La2NbIr4Ge3 (space group P-4m2), neutral Ge vacancy (V_Ge) (4-fold site), 30-atom host supercell, chemical potentials taken from the elemental phases / r2SCAN+SOC (remark: doubtful: it includes the strain energy of another functional's geometry) / defect formation enthalpy ΔHf: 3.35 eV
hafnium ditelluride (space group P-3m1), neutral F interstitial (F_i), 27-atom supercell at -2.4% (0001) epitaxial strain / rev-vdW-DF2 / maximum displacement of a host atom from its unrelaxed position: 0.286 Å
(001) Hf4S surface (space group P2/c), film thickness 8.6 Å / LDA / work function Φ: 3.50 eV
CaTi2O4 (space group Cmcm), substitutional P on the Ti site (P_Ti), x_P = 8.33% / r2SCAN+rVV10 / density of states N(E) averaged over approximately EF ± 0.4 eV: 0.428 states/eV per atom
(100) Au2In2Bi surface (space group Cmc2_1), film thickness 8.6 Å / r2SCAN+SOC / work function Φ: 4.27 eV
Ruddlesden-Popper Sr3Fe2O6 (space group I4/mmm) / PBEsol+DMFT (remark: not the ground state) / theoretical bandgap: 2.06 eV
Si7C (space group Cm), substitutional B on the C site (B_C) (site 1 of 2), x_B = 16.7% / r2SCAN / cell parameter a: 13.69 Å / b lattice parameter: 3.620 Å / lattice parameter c: 12.64 Å / average distance from the dopant site to its 4 nearest neighbors: 2.099 Å / lattice volume change on a per-atom basis: 0.495 %
MnC6N6H8O2 (space group C2/m), neutral O vacancy (V_O), 46-atom host supercell, chemical potentials taken from the elemental phases / r2SCAN (remark: doubtful: it includes the strain energy of another functional's geometry) / defect formation enthalpy ΔHf: 1.89 eV